GGA-PBEsol predicts that FeSi-type RuSi (space group P213) has a shear modulus (VRH average) of 110.2 GPa, a modulus of elasticity (Hill average) of 285.2 GPa, a C11 of 329.8 GPa, a C12 of 182.0 GPa and a C44 of 144.0 GPa.
MACE-MPA-0 (machine-learned potential) gives MgTiO3 (space group #221) a shear modulus (VRH average) of 74.02 GPa, a modulus of elasticity (Hill average) of 194.2 GPa, a C11 of 317.7 GPa, a C12 of 98.88 GPa, a C44 of 56.72 GPa and a ν_VRH of 0.312.